{"formula": "diamond cubic elemental silicon", "case": "Nb interstitial defect, charge 0, spin 1/2, about C3v symmetry, nucleus: Si with 4 Si at 2.33 to 2.35 Å, 4.53 Å from the atom with the most spin, mean of 3 alike", "xc": "HSE06", "remark": "sensitive to the k-mesh; the isotropic part lacks core polarization", "isotropic ²⁹Si hyperfine coupling a [MHz]": -12.6, "axial ²⁹Si hyperfine coupling b (A∥ = a + 2b) [MHz]": -0.48}
{"formula": "4H-SiC", "sg": "P63mc", "case": "interstitial H next to interstitial O, 4H polytype, charge 0, spin 1/2, about C1 symmetry, nucleus: Si with 3 C at 1.83 to 1.89 Å and 1 O at 1.87 Å, with the most spin", "xc": "DD-PBE0 on HSE06 geometries", "remark": "this charge is never the stable one; the isotropic part lacks core polarization", "isotropic ²⁹Si hyperfine coupling a [MHz]": -35.6, "axial ²⁹Si hyperfine coupling b (A∥ = a + 2b) [MHz]": -24.2}
{"formula": "α-quartz silicon(IV) oxide", "sg": "P3₂21, trigonal", "case": "C incorporated on the O sublattice complexed with C incorporated on the Si sublattice, charge +1, spin 1/2, about C1 symmetry, nucleus: Si with 3 O at 1.60 to 1.62 Å and 1 C at 1.93 Å, 1.93 Å from the atom with the most spin", "xc": "r2SCAN on HSE06 geometries", "remark": "the isotropic part lacks core polarization", "isotropic ²⁹Si hyperfine coupling a [MHz]": 46.5, "axial ²⁹Si hyperfine coupling b (A∥ = a + 2b) [MHz]": 1.83}
{"formula": "β-trisilicon tetranitride", "sg": "P6₃/m, hexagonal", "case": "N on the Si site, charge 0, spin 1/2, about C1 symmetry, nucleus: Si with 4 N at 1.71 to 1.79 Å, 2.8 Å from the atom with the most spin", "xc": "PBEsol on HSE06 geometries", "remark": "the isotropic part lacks core polarization", "isotropic ²⁹Si hyperfine coupling a [MHz]": -17.3, "axial ²⁹Si hyperfine coupling b (A∥ = a + 2b) [MHz]": -1.62}